Calculated properties

Zr3ON (C2/m) (spin-orbit: if heavy) was studied in r²SCAN, where its logarithmic mean energy of the phonons that couple in r2SCAN, with any correction for spin-orbit coupling equals 19.2 meV, its London penetration depth without defects in r2SCAN, with any correction for spin-orbit coupling equals 75 nm, its coherence length without defects in r2SCAN, with any correction for spin-orbit coupling equals 70 nm, its spread of the superconducting gap over the Fermi surface in r2SCAN, with any correction for spin-orbit coupling equals 31 % and its product of λ and the phonons' mean square energy in r2SCAN, with any correction for spin-orbit coupling equals 522 meV².
LaRhGa4Ge2 (R-3m) (spin-orbit: if heavy) was studied in r²SCAN, where its logarithmic mean energy of the phonons that couple in r2SCAN, with any correction for spin-orbit coupling equals 10.5 meV, its London penetration depth without defects in r2SCAN, with any correction for spin-orbit coupling equals 62 nm, its coherence length without defects in r2SCAN, with any correction for spin-orbit coupling equals 646 nm, its spread of the superconducting gap over the Fermi surface in r2SCAN, with any correction for spin-orbit coupling equals 102 % and its product of λ and the phonons' mean square energy in r2SCAN, with any correction for spin-orbit coupling equals 104 meV².